Simulation summary

porous organosilicate glass (SiCOH) with two methyl groups to three Si (modelled as Si27C18O45H54), reaction Si-CH3 + H2O → Si-OH + CH4 of one molecule with one Si-CH3 bond, at one 1.84 Å bond picked as typical, with the attacked Si bonded to 3 O and 1 C, and the leaving C to 3 H and 1 Si at angles of 110°, 111° and 111° to the bond
functional: PBE0-D3(BJ) on r²SCAN+rVV10 geometries
remark: not checked against measurements; the glass is a bond-switching model
reactant complex energy with respect to the isolated molecule and the empty glass: -0.43 eV

monoclinic Ga2O3, Li_Ga, RTA at 300 K, tetrahedral Ga position, charge state -2, 1 × 10²⁰ defects per cm³, phonon–carrier scattering not included
functional: HSE06 (partly with r²SCAN force constants) + T-matrix and Boltzmann transport
remark: the same calculation in r2SCAN missed its lab check on dopants that give free carriers; the defect's scattering is probably a little low; the change in the bonds probably reaches beyond the atoms calculated
phonon frequency at 50% thermal conductivity accumulation: 2.1 THz
phonon mean free path Λ corresponding to a normalized cumulative thermal conductivity of 50%: 76 nm

transition state in the aqueous cleavage of the Sc-O bond of Sc(OH)F(H2O)-OSc(OH)2(H2O) (a cluster model of Sc2O3) by water, 3 further explicit waters, in pure water, hydrolysis; at this point: Sc-O breaks
functional: ωB97M-V/SMD//B3LYP-D4
WBI of the Sc–O bond to the leaving group: 0.06
net atomic charge of the scandium centre from intrinsic atomic orbitals: 1.45 e
net atomic charge of the leaving O from IAO population analysis: -0.88 e

amorphous InGaZnO4 with 6.9 OH per nm², Cl atom (in Cl3Hf; bonded to Hf; one of 2 alike) of the adsorbed product of the step O-H* + HfCl4 → O-HfCl3* + HCl, coverage 0.86 per nm²
functional: PBEsol ΔSCF on r²SCAN+rVV10 geometries
remark: not checked against measurements; one small patch, and a learned potential made the glass; the surface is metastable, as it has a lower form; the product may have lower forms
Cl 2p3/2 BE shift (reference: Cl attached to Hf in HfCl4 vapor): -2.19 eV

α-quartz SiO2(0001) slab at a geminal hydroxyl coverage of 9.7 OH/nm², etch step (*O)2Si(OH)2 + H2O(g) + H2O(g) → (*O)Si(OH)3 + *OH + H2O(g) (H2O breaking the Si-O back bond, with a second H2O as the proton's relay), A_cell = 1.44 nm²
functional: r²SCAN+rVV10
outward dipole difference per cell, μ_final − μ_initial, between the surfaces after and before the step, with any gaseous product desorbed: 0.06 e Å

wurtzite GaN with B on 4.17% of the cation sites, (0001) film at +3% biaxial strain, one quasi-random Ga46B2N48 cell, lowest unconstrained path found for polarization reversal in 48 formula units
functional: HSE06 on r²SCAN+rVV10 geometries
remark: not checked against measurements
polarisation switching barrier: 93.4 meV per formula unit

clean Co(0001), reaction Ru(tmm)(CO)3 → Ru(tmm)(CO)2* + CO* (Ru(tmm)(CO)3 = tricarbonyl(trimethylenemethane)ruthenium) at a full inhibitor layer of bis(dimethylamino)dimethylsilane (bound by SiMe2(NMe2)2 → SiC6H17N2* + ½ H2; 0.7 per nm²), in-plane cell area 1.47 nm²
functional: rev-vdW-DF2//r²SCAN+rVV10
remark: not checked against measurements; from a constrained structure, not a true saddle
transition-state level, with the zero of energy at the separated reactants: -2.22 eV
ΔETS = ETS(with inhibitor) − ETS(without inhibitor), best site on each surface: 0.18 eV

amorphous Ga-Zn oxide (Ga:Zn = 1:2), O atom (bonded to 2 Ga and 1 Zn; 2.84 Å from the defect) at interstitial H (charge -1; as a hydroxyl; nearest metals Ga at 2.3 Å, Ga at 2.5 Å, Ga at 2.6 Å, Zn at 3.1 Å and Zn at 3.1 Å)
functional: r2SCAN
remark: not checked against measurements; a learned potential made the glass; metals trap two of the electrons, and in HSE06 such forms are almost never as stable as charge +1; without the cell's charged background, about 0.2 eV higher per unit of positive charge; with the core hole its sign may differ
initial-state O 1s core-level shift (CLS) from the mean O binding energy in the defect-free film: 0.21 eV
ΔEB(O 1s, initial state) with respect to the same site in the defect-free cell: -0.32 eV

a shorted capacitor of polar (Pca21) Hf0.5Zr0.5O2 (111) between V(111) electrodes, 6 cation planes thick, ordered alloy, bcc V strained to fit the film, abrupt single-domain model, polarization counted from cubic fluorite, at the interface that the polarization points toward
functional: r²SCAN+rVV10
remark: not checked against measurements; an electrode reconstructed
areal density of Hf(film)–V(electrode) contacts: 22.1 per nm²
minimum distance between Hf in the film and V in the electrode: 2.84 Å
average Hf–V contact length (Hf in the film, V in the electrode): 3.51 Å

amorphous-phase TiO2, one Ar atom, bottleneck geometry for a single cell: centre to nearest atom of the empty glass 1.16 Å, shortest guest–glass separation Ar···Ti 2.50 Å
functional: transition-state theory on r²SCAN+rVV10
remark: not checked against measurements; a learned potential made the glass; bonds of the glass change; the gas only turns or shifts at the saddle; the barrier is only a lower bound for its path; a lower path may be missing; uncertain by an order of magnitude or more; a real film may be far more permeable
decimal logarithm of the permeability P (mol m⁻¹ s⁻¹ Pa⁻¹) of that simulation cell in the dilute-gas limit at 25 °C: -87.6
decimal logarithm of the permeability P (mol m⁻¹ s⁻¹ Pa⁻¹) of that simulation cell in the dilute-gas limit at 200 °C: -60.4
decimal logarithm of the permeability P (mol m⁻¹ s⁻¹ Pa⁻¹) of that simulation cell in the dilute-gas limit at 400 °C: -46.6

gaseous Si(NMe2)2(NEtMe), name: bis(dimethylamido)(ethylmethylamido)silicon
functional: ωB97X-D3(BJ)
shortest distance from the central silicon atom to a ligand nitrogen atom: 1.727 Å
max. central atom-ligand distance d(Si-N): 1.733 Å
minimum N-Si-N angle: 107 deg
widest N–Si–N angle: 111 deg

gaseous ReI5⁺, quartet, rearranged, cation of: rhenium pentaiodide
functional: ωB97X-D3(BJ)
remark: a ground state's spin is unsure
minimum interatomic separation between Re and I: 2.484 Å

aqueous cleavage of the Si-F bond of Si(OH)3-F by water (helped by NH4⁺), plus 3 explicit H2O, etchant conc. 1 M, proceeding associatively
functional: ωB97M-V/C-PCM//B3LYP-D4
remark: this method missed its lab check
complexation free energy at 25 °C (reactant complex minus separated reactants): 16.5 kJ mol⁻¹
relative Gibbs energy of TS1 (Si-O formation, 25 °C, separated reactants taken as zero): 45.6 kJ mol⁻¹
free energy of intermediate 1 (adduct) at 25 °C with respect to the separated reactants: 41.5 kJ mol⁻¹
G(INT2, adduct) − G(separated reactants) at 25 °C: 55.3 kJ mol⁻¹
G_rel of TS3 (breaking Si···F bond, 2 H transfers, zero at separated reactants, 25 °C): 84.7 kJ mol⁻¹
ΔG(separated reactants → product complex) at 25 °C: 42.8 kJ mol⁻¹

amorphous mixed oxide of indium, gallium and zinc in the atomic proportions 5:1:3, In atom (neighbours O at 2.09, 2.13, 2.15, 2.24 and 2.25 Å; nearest metal Zn at 3.22 Å; 2.18 Å from the defect) at an O vacancy (charge +1; the missing O was bonded to 2 In and 2 Zn; nearest metals Zn at 1.7 Å, In at 2.1 Å, In at 2.2 Å, Zn at 2.9 Å and Zn at 3.4 Å)
functional: LAK on r²SCAN geometries
remark: not checked against measurements; a learned potential made the glass; the structure isn't a minimum in HSE06; it may ionize in a larger cell; the isotropic part lacks core polarization; this form is never the stable one in HSE06
isotropic hyperfine constant A_iso of ¹¹⁵In: 154 MHz
smallest-magnitude principal value of the ¹¹⁵In hyperfine tensor: 134 MHz
principal hyperfine parameter Aii of ¹¹⁵In (second largest in magnitude): 136 MHz
¹¹⁵In hyperfine interaction along the principal axis of strongest coupling: 192 MHz

B substituting for one W atom in the first layer of the W(110) surface
functional: RPBE on rescaled rev-vdW-DF2 geometries
remark: the same calculation in rev-vdW-DF2 missed its lab check on pure metals
substitution energy of B for W (B referenced to gas-phase BH3 minus 3/2 H2, W to solid W): 0.15 eV
segregation energy E_seg with respect to the same type of site at a depth of 4.4 Å (negative if this site is favoured): -1.56 eV

amorphous mixed oxide of indium, gallium and zinc in the atomic proportions 1:2:1, O atom (bonded to 2 In and 1 Ga at 1.86 to 2.17 Å), pristine structure from quench run 3
functional: r2SCAN
remark: such values missed their lab check; a learned potential made the glass
nuclear quadrupole coupling constant C_Q of ¹⁷O: 3.75 MHz
quadrupolar asymmetry parameter ηQ: 0.47

gas-phase reaction HfCl3(NEtMe) → HfCl2(NEtMe) + Cl
functional: PBE0-D3(BJ)
r(Hf-Cl), leaving ligand, reactant geometry: 2.336 Å
Σ(Wiberg-Mayer bond orders) to the leaving ligand: 0.97
relaxed stretching force constant of the bond being broken: 233 N/m
Q_Bader(L), L = leaving ligand, reactant geometry: -0.65 e
vertical electronic dissociation energy (unrelaxed fragments): 539 kJ mol⁻¹

perovskite SrTiO3 with 1 Hf for Ti in 4 formula units, (110) film at +2% biaxial strain, space group P1
functional: r²SCAN+rVV10
remark: not checked against measurements; for one orientation of the dopants
⟨Sr–X⟩ bond length: 2.759 Å
min. Sr bond length: 2.553 Å
ECN of Sr: 10.7
maximum displacement d_max of Sr from its ideal site: 0.14 Å
⟨Hf–X⟩ bond length: 2.070 Å
min. Hf bond length: 2.054 Å

gaseous Co(O)H2, name: dihydridooxocobalt
functional: ωB97M-V//ωB97X-D3(BJ)
remark: not checked against measurements; unsure, as CCSD(T) disagrees; the double hybrid and the other functionals disagree; a species has a lower, rearranged form; the neutral has a lower form
adiabatic IP (cation undergoes rearrangement): 4.05 eV

4H-SiC (space group P63mc), O on C's site next to P on Si's site, 4H polytype, charge +2, spin 1/2, on the hexagonal site of C and the quasi-cubic site of Si, about Cs symmetry, nucleus: Si with 4 C at 1.86 to 1.91 Å, 2.9 Å from the atom with the most spin, mean of 2 alike
functional: HSE06
Voronoi spin population of the atom: 0.028 electrons
spin-up minus spin-down s occupation in the atom's PAW sphere: 0.004 electrons
spin-up minus spin-down p occupation in the atom's PAW sphere: 0.010 electrons
integrated d spin density inside the atomic PAW sphere: 0.005 electrons

gas-phase reaction Hf(MeCp)I3 → Hf(MeCp)I2 + I
functional: PBE0-D3(BJ)
remark: not checked against measurements
bond dissociation enthalpy at 298 K: 337.9 kJ mol⁻¹
ΔrS(298 K, 1 bar): 149 J/(mol K)

gaseous NbF4(OMe)
functional: PBE0-D3(BJ)
dipole moment of the molecule, μ: 4.23 D
E_HOMO: -9.67 eV
theoretical HOMO–LUMO gap: 7.35 eV
zero-point vibrational energy: 134.5 kJ mol⁻¹
standard molar entropy S°_m(298 K): 394 J/(mol K)
wavenumber of the strongest IR-active mode in the harmonic approximation: 712 1/cm

the reaction Nb(CH3O)* → Nb* + CH3O* on Si-terminated NbSi2(10-12)
functional: rev-vdW-DF2
remark: this method puts whole depositions too far uphill; the surface itself rearranges
reaction energy E_rxn, non-interacting separate adsorbates: 0.53 eV

MoO2Cl2* → MoO2Cl* + Cl* on Si-terminated tetragonal MoSi2(112) with 4.8 Cl/nm² preadsorbed, slab cell with a surface area of 1.24 nm²
functional: harmonic transition-state theory on RPBE//rev-vdW-DF2
remark: the surface itself rearranges; the layer rearranges into a higher form than its reference, and a lower one may exist; may be too fast, as any rise to the separated fragments isn't counted; the reactant is unbound in this method, so this means little
log10 of the forward rate constant in s⁻¹ at 200 °C: 11.9
log10 of the forward rate constant in s⁻¹ at 300 °C: 12.0
log10 of the forward rate constant in s⁻¹ at 400 °C: 12.1